crystal; case; functional; remark; activation energy (Ea) relative to the adsorbed reactant state [eV]
reaction Co(tmeda)Cl* → CoCl* + tmeda* on Co/Si-terminated CoSi(100); tmeda: tetramethylethylenediamine; r2SCAN+rVV10//rev-vdW-DF2; "the same calculation in rev-vdW-DF2 missed its lab check; the energy of spin polarization is rev-vdW-DF2's; the slab's lower magnetic state isn't used"; 0.81